Simulation summary

formula	system	method	remark	unrelaxed removal energy of neutral GeO (all atoms fixed) [eV]
clean Ge(100)-p(2×2) buckled-dimer surface after addition of 18.8 O atoms per nm²	recoil ejection of GeO from the surface, GeO with its shared ligands kicked outward normal to the surface, its Ge bonded to 3 surface O atoms and its O atoms making 1 bonds to surface Ge, Ge 1.11 Å under the uppermost atom, 1.28 nm², 0 K	r2SCAN+rVV10 on r2SCAN geometries	the same calculation in r2SCAN missed its lab check on differences between elements' cohesive energies	11.45